Within r²SCAN+rVV10, the point defect Clᵢ in rock-salt PbSe (Fm3̄m) is found to have a shortest Cl–Pb separation, defect charge -1 of 2.81 angstrom.